Cl2Cs2S2U (I4/mmm, tetragonal) | r2SCAN+rVV10 | V/N 35 A^3/atom
Au6Pd12Zr (R-3, rhombohedral), 197Au Mössbauer spectrum | r²SCAN | nuclear quadrupole splitting of Au 0.19 mm/s | Vzz(Au) 1.53 ×10²¹ V/m² | asymmetry parameter η of the Au EFG tensor 0.98
RbNaHg4 (P6/mmm) | r²SCAN | Vzz(Hg) 16.8 ×10²¹ V/m² | asymmetry parameter η of the Hg EFG tensor 0.00 | modulus of the mercury nuclear quadrupole coupling e²Qq/h 157 MHz | Hg NQR frequency ν_NQR (highest line) 78.7 MHz
anorpiment (As2S3) | r2SCAN+SOC | intrinsic carrier concentration at 900 K 7.8e+14 per cm³
BGa2Ir2Sr (P4/mmm, tetragonal) | r²SCAN | modulus of the iridium nuclear quadrupole coupling e²Qq/h 431 MHz | Ir NQR frequency ν_NQR (highest line) 215 MHz
tetragonal BiClO (P4/nmm, tetragonal), C at the O position (C_{O}), Δμ at the growth limit of lowest defect ΔHf | r2SCAN+rVV10 with HSE06 band edges (remark: further charges may be stable) | E_form at the VBM (q = +2) 0.08 eV
F6LiPt (R-3, rhombohedral) | r²SCAN | Curie temperature (Tc) 80 K | MFA critical temperature Tc 104 K | Weiss constant θ 104 K | magnon bandwidth W 76 meV | spin wave stiffness parameter Dsw 207 meV Å² | A_exch 0.86 pJ/m
B3Ga2Li2O9Rb (P2/c, monoclinic), T/K = 600 | r²SCAN | κ_lat 1.4 W/(m K) | isotope-pure lattice thermal conductivity (LTC) 1.4 W/(m K) | lattice thermal conductivity at a crystallite size of 100 nm 1.3 W/(m K) | lattice heat diffusivity 0.46 mm²/s | heat-capacity-weighted phonon–phonon linewidth in per cent of frequency 4.4
AuBa8Ir2 (C2/m, monoclinic), 193Ir Mössbauer spectrum | r²SCAN | nuclear quadrupole splitting of Ir -1.77 mm/s | Vzz(Ir) -11.3 ×10²¹ V/m² | asymmetry parameter η of the Ir EFG tensor 0.33
Ag3SbS4 (Pmn21) | HSE06+SOC | thermopower of the undoped material at 600 K assuming DOS-proportional scattering -1004 μV/K
glassy Ge6Sb60Se34 | r2SCAN with HSE06's shift (remark: a learned potential made the glass; this method failed a lab check: Tauc gap, between like materials) | calculated Eg (Tauc) 0.427 eV
TaNiRuIr (Pmmm), neutral Ir vacancy, Ir-rich | r²SCAN (remark: ends as Ru on Ir's site, 4.6 Å from a vacancy of Ru) | defect formation enthalpy ΔHf 2.6 eV
Ba4N4Ti (P-1, triclinic), native Ba interstitial (Ba_{i}) | r2SCAN with HSE06 band edges (remark: further charges may be stable) | classical energy barrier for hole capture by multiphonon emission at charge +1 0.25 eV
MoAl5/InGaP2(001) contact | r2SCAN with HSE06 band edges (remark: this method failed its lab check) | Schottky barrier to the conduction band 0.61 eV
orthorhombic Ta5B6(010)/hexagonal AlN(10-10) stack | r2SCAN+rVV10 (remark: this method failed a lab check: work of separation) | W_sep 3.03 J m⁻²
La3AuSiSe7 (P63), 197Au Mössbauer spectrum | r2SCAN+rVV10 | nuclear quadrupole splitting of Au 3.68 mm/s | Vzz(Au) 34.7 ×10²¹ V/m² | asymmetry parameter η of the Au EFG tensor 0.00